Calculated properties

crystal & symmetry & functional & S–neighbour distance averaged over the 3 closest atoms [Å] \\
\hline
As9Se2S4 & P-1 & rev-vdW-DF2 & 2.573 \\